Computed values

O monovacancy near the interface of ZnO(11-20) capped with amorphous Al2O3, 1.7 Å into the amorphous Al2O3 from interface 1, at a site bonded to 3 Al by HSE (remark: one site in one model; one charge is only metastable; a nearby site is lower; a lower state of another sort isn't counted; a lower structure may be missing; this method missed its lab check) => +2/+1 trap level above the ZnO valence band edge 3.65 eV, depth of the (+2/+1) level below the ZnO conduction band minimum -1.13 eV, E_t − E_v (+2/+1), a-Al2O3 3.49 eV, (+2/+1) charge transition level below the CBM of amorphous Al2O3 1.95 eV, +2/0 trap level above the ZnO valence band edge 3.21 eV, depth of the (+2/0) level below the ZnO conduction band minimum -0.69 eV